Computed values

WC gives In4TeSeS2 in P3m1, No. 156 (remark: doubtful: it includes the strain energy of another functional's geometry) an energy of mixing from In2SeS and In2TeS in the P3m1 structure of 5.011 meV/atom.